First-principles data

Compound & Space group & System & Theory & Largest lasting moment of a d shell in the paramagnet [μB] & Largest instantaneous moment of a d shell [μB] & Mass enhancement of the quasiparticles \\
\hline
Ta4Nb & P-1 & - & PBEsol+DMFT & 0.128 & 1.728 & 1.023 \\
PPd2 & Fm-3m, No. 225 & lattice fixed to that of Cu2P & PBEsol+DMFT & 0.015 & 0.803 & 1.032 \\